F-terminated amorphous Al₂O₃ (7.2 F nm⁻²), surface Al atom (bonded to 2 F and 2 O, and to F of the adsorbate; 1.0 Å below the adsorbate-free surface's top heavy atom) beside reacted F2 (split into 2 × F (on Al)), coverage 0.90 × 10¹⁴ cm⁻²
functional: HSE06 ΔSCF on r²SCAN+rVV10 geometries
remark: its lab check passed, but had no case like this; one small patch, and a learned potential made the glass; the surface is metastable, as it has a lower form; its calibration, in a metal, may not carry over; other products may be lower
Al 2p3/2 BE (vs. E_vac of the adsorbate-free surface, one-point calibration to experiment): 81.57 eV